Calculated properties

Zn3SnS2Se2 (space group Cmmm, No. 65) by r²SCAN → softest optical mode frequency at q = 0 (negative if unstable) -102.4 cm^-1
HfSnS4 (hafnium tin sulfide) (space group Cm, No. 8) by rVV10 → volume 23.4 Å^3/atom